{"compound": "ScIrS3", "space_group": "P-1", "method": "r2SCAN+rVV10", "cell volume per atom [A^3/atom]": 18.2}
{"compound": "Ca3NbO5", "space_group": "P21/c", "method": "HSE06", "largest site-resolved magnetic moment [μ_B]": 0.39, "saturation magnetization [T]": 0.00, "energy of the lowest non-ferromagnetic order relative to the ferromagnetic state [meV per magnetic atom]": -8}
{"compound": "CaCu2AuTc4O12", "space_group": "Immm", "method": "r2SCAN+U", "modulus of rigidity (G) [GPa]": 90, "Young's modulus [GPa]": 238}
{"compound": "MgCdZnO3", "space_group": "P4/nmm", "method": "r2SCAN", "formation enthalpy [eV atom⁻¹]": -1.82}
{"compound": "Zr4Fe4Ge7", "space_group": "I4/mmm", "method": "r2SCAN", "net magnetic moment μ [Bohr magnetons per atom]": 0.00}
{"compound": "AlOsO4", "space_group": "P-421m", "method": "r2SCAN", "incompressibility [GPa]": 249}
{"compound": "CrTiO4", "space_group": "Cc", "method": "HSE06", "cell volume per atom [A^3/atom]": 9.7}
{"compound": "FeInTe2", "space_group": "Fdd2", "method": "r2SCAN+rVV10", "largest site-resolved magnetic moment [μ_B]": 3.29, "saturation magnetization [T]": 0.00, "energy of the lowest non-ferromagnetic order relative to the ferromagnetic state [meV per magnetic atom]": -221}
{"compound": "Mn22GaB6", "space_group": "Fm-3m", "method": "r2SCAN", "modulus of rigidity (G) [GPa]": 112, "Young's modulus [GPa]": 250}
{"compound": "Cu2RuTe3", "space_group": "Pca21", "method": "r2SCAN+rVV10", "net magnetic moment μ [Bohr magnetons per atom]": 0.00}
{"compound": "LaGaTe3", "space_group": "P4/mmm", "method": "r2SCAN+rVV10", "crystal density [g/cc]": 6.59, "signed distance to the hull of all other phases (positive above) [meV per atom]": 198, "cohesion energy [eV atom⁻¹]": 3.91, "DOS at EF [per eV per atom]": 0.38, "measured": "LaGaTe3 (hexagonal): density 6.41 g/cm³ (X-ray density)"}
{"compound": "Ca2RuSbO7", "space_group": "Imma", "system": "(001) face", "method": "r2SCAN", "surface energy [J/m2]": 1.41}
{"compound": "ScAuSn4", "space_group": "R3m", "method": "PBEsol", "incompressibility [GPa]": 58}
{"compound": "tricopper phosphide", "space_group": "Cmcm", "method": "r2SCAN+rVV10", "formation enthalpy [eV atom⁻¹]": -0.01, "measured": "Cu3P (P63cm): formation enthalpy -36.2 kcal/mol (298 K)"}
{"compound": "ordered RhSb0.75As0.25", "space_group": "Pm", "method": "r2SCAN", "crystal density [g/cc]": 9.87, "cohesion energy [eV atom⁻¹]": 4.54, "DOS at EF [per eV per atom]": 0.399}
{"compound": "cupric ferrite", "space_group": "P4122", "method": "r2SCAN+U", "largest site-resolved magnetic moment [μ_B]": 3.90, "saturation magnetization [T]": 0.16, "energy of the lowest non-ferromagnetic order relative to the ferromagnetic state [meV per magnetic atom]": -186, "measured": "CuFe2O4 (I41/amd): saturation magnetisation 0.17 T (298 K, slow-cooled)"}
{"compound": "Cs2Co3FeTe4", "space_group": "P1", "system": "(010) face", "method": "r2SCAN", "surface energy [J/m2]": 0.30}
{"compound": "Cs2TlMnCl6", "space_group": "P4/mmm", "method": "r2SCAN+rVV10", "net magnetic moment μ [Bohr magnetons per atom]": 0.00}
{"compound": "TmScCr4Si4", "space_group": "P4/mmm", "system": "double counting: fixed, bands: pbesol, kelvin: 600", "method": "PBEsol+DMFT at 600 K with a fixed double counting, paramagnetic", "remark": "4f levels left out; 4f moments left out", "gap in the paramagnetic DMFT spectral function [eV]": 0.0, "correlation-induced mass enhancement calculated with DMFT": 3.87, "γ per formula unit (DMFT) [mJ/(mol K²)]": 163.6, "local magnetic moment at long times in dynamical mean-field theory [μ_B]": 1.96, "DMFT local moment μ_loc (instantaneous) [μ_B]": 2.74}
{"compound": "niobium trisulphide", "space_group": "P21/m", "method": "r2SCAN+rVV10", "cell volume per atom [A^3/atom]": 18.6}
{"compound": "Cu3Be", "space_group": "Fm-3m", "method": "r2SCAN", "formation enthalpy [eV atom⁻¹]": 0.01}
{"compound": "GeNb2O7", "space_group": "P-1", "method": "r2SCAN+rVV10", "cell volume per atom [A^3/atom]": 10.3}
{"compound": "Li2PtS3", "space_group": "C2/m", "method": "r2SCANh", "calculated band gap [eV]": 2.04}
{"compound": "Ir2SiO7", "space_group": "P2", "method": "r2SCAN+rVV10", "crystal density [g/cc]": 7.40, "signed distance to the hull of all other phases (positive above) [meV per atom]": 75, "cohesion energy [eV atom⁻¹]": 5.44, "DOS at EF [per eV per atom]": 0.32}